compound	system	theory	remark	result
thermal ALD of WSi2 on Si-terminated tetragonal WSi2(112) from WOCl4, then SiH2Cl2	doses: 10 Pa for 2 s then 100 Pa for 10 s, with 5 s purges	a mean-field microkinetic model on rev-vdW-DF2 (worse than guessing on published processes)	this model missed its lab check; some by-products' volatility is assumed; saturation is unsure, as dense layers rebuild the surface; no growth of WSi2, with solid SiO2 favoured; that may be false, as this functional puts deposition too far uphill; not yet steady	net Si growth per cycle (200 °C) 0.00 atoms/nm²; net W growth per cycle (200 °C) 0.011 atoms/nm²; net Si growth per cycle (300 °C) 0.13 atoms/nm²; net W growth per cycle (300 °C) 0.00 atoms/nm²; net Si growth per cycle (400 °C) 0.0066 atoms/nm²; net W growth per cycle (400 °C) 0.00 atoms/nm²
RhAl(110) slab with Al/Rh termination carrying adsorbed Al(CH₃CH(CH₂)CH₃)Cl₂	-	rev-vdW-DF2	this method missed its lab check	adsorption energy (negative if bound) -2.04 eV; formation energy (against Al(s), CH4(g), HCl(g) and H2(g)) -1.66 eV
clean NiAl(110) surface	I atom (bonded to 2 Ni of the surface; one of 2 alike) of intact adsorbed SiH2I2, adsorption density 1.08 nm⁻²	RPBE ΔSCF on r²SCAN+rVV10 geometries	not checked against measurements; partly dissociated, with a bond stretched by over 18%	core-level I 3d5/2 binding-energy shift (relative to I bonded to Si in gaseous SiH2I2, after adding the adsorbate-free surface's work function) -1.92 eV
amorphous MoO₃ with 4.1 × 10¹⁴ OH/cm² (model of Mo native oxide)	reaction butanal → C4H7O* + H* (by C-H scission), surface cell area 1.46 nm², p = 10 Pa	transition-state theory on optB88-vdW//r²SCAN+rVV10	r2SCAN+rVV10 missed its lab check on sticking probabilities; from a constrained structure, not a true saddle; its electronic state is in doubt; one patch of a glass that a learned potential made; with estimated vibrations	log10 of the rate constant of the reaction from the adsorbed state in s⁻¹ (250 °C) -10.3
gaseous ZrHF3⁺	doublet, cation of: trifluorohydridozirconium	ωB97X-D3(BJ)	-	zero-point energy 0.222 eV; lowest harmonic wavenumber 81 cm-1; highest harmonic wavenumber 762 cm-1
Hf₀.₅Zr₀.₅O₂ (polar orthorhombic Pca2₁) doped with Gd on 12.5% of the cation sublattice and charge-balanced by vacancies on 3.12% of O sites	(111) layer biaxially strained by 0%, one Hf₁₄Zr₁₄Gd₄O₆₂ quasirandom cell, no configurational averaging	DFT (LDA)	not checked against measurements	mean static permittivity (at fixed strain) 24.7; static permittivity normal to the film (at fixed strain) 25.2; mean optical permittivity 5.17; static permittivity along the long axis a (at fixed strain) 21.1; static permittivity along b (at fixed strain) 25.2; static permittivity along the polar axis c (at fixed strain) 27.9
gas-phase dissociation Ru(EtCp)Me(CO)2⁻ → RuMe(CO)2 + EtCp⁻	-	ωB97M-V//ωB97X-D3(BJ)	not checked against measurements	dissociation energy at 0 K 2.60 eV
amorphous InGaZnO₄ quenched at 270 K/ps	O atom (bonded to 2 In and 1 Ga at 1.83 to 2.13 Å), melt-quench model no. 1, without defects	LAK on r²SCAN geometries	such values missed their lab check; a learned potential made the glass; the sign means little, as η is near 1	quadrupole coupling C_Q of ¹⁷O -4.37 MHz